| Crystal | Space group | System | Theory | Remark | Surface formation energy [J/m²] |
|---|---|---|---|---|---|
| AgCu$_{2}$SbS$_{4}$ | I-42m | (211)-oriented surface | r²SCAN+rVV10 | - | 0.53 |
| MgZn7Co16S32 | P-43m | (110) surface, no spin | r²SCAN | may be polar | 1.08 |
| Fe$_{5}$B$_{2}$S | I4/mcm | (001)-oriented surface | r²SCAN | - | 0.83 |
| Be4Ga2Ge3SiN10 | P21 | (10-2) surface | r²SCAN | may be polar | 2.07 |
| Fe4Al2O9 | P-3c1 | (0001) surface | r²SCAN | - | 1.28 |
| La$_{7}$Bi$_{2}$Br$_{6}$ | Fm-3m | (100)-oriented surface | r²SCAN | - | 0.35 |
| MoB$_{2}$O$_{6}$ | P1 | (001)-oriented surface | r²SCAN | - | 0.46 |
| La$_{5}$Cr$_{5}$O$_{14}$ | C2/c | (001)-oriented surface | r²SCAN+U | - | 1.45 |
| Cr$_{5}$Si$_{3}$ | F222 | (001)-oriented surface | r²SCAN | - | 1.93 |
| Li$_{2}$Pb$_{2}$S$_{3}$ | C2/m | (110)-oriented surface | r²SCAN | - | 0.33 |
| BaMn$_{2}$Sb$_{2}$ | I4/mmm | (103)-oriented surface | r²SCAN | - | 0.49 |
| K8Ti9Te18 | Cm | (111) surface | r²SCAN+rVV10 | - | 0.40 |
| CaAgF$_{4}$ | I4/mcm | (111)-oriented surface | r²SCAN | - | 0.63 |
| FeGa$_{2}$Ge | P4$_{2}$nm | (001)-oriented surface, NM calculation | r²SCAN | may be polar | 1.10 |
| NaAlPo2 | I-42d | (211) surface | r²SCAN | - | 0.29 |
| Ni$_{2}$RhIn | F-43m | (311)-oriented surface | r²SCAN | - | 1.79 |